Computed values

When MgCu2Zn6 [No. 71] is calculated with DFT-r2SCAN, the DOS at E_F is 0.25 per eV per atom.
We ran DFT-r2SCAN on YNi2Al [R-3m] and found that its E_form is -0.54 eV/atom.
We ran DFT-r2SCAN on PbCu3V2O8Cl2 [Ibam] and found that its minimum V–O interatomic distance is 1.69 Å, its minimum Cu–O interatomic distance is 1.93 Å, its minimum Pb–O interatomic distance is 2.62 Å and its minimum Cu–Cl interatomic distance is 2.79 Å.
We ran DFT-r2SCAN on Ca4InO5 [No. 87] and found that its L* value is 38, its colour parameter a* is 3, its colour coordinate b* is -6 and its metric chroma C*_ab is 7.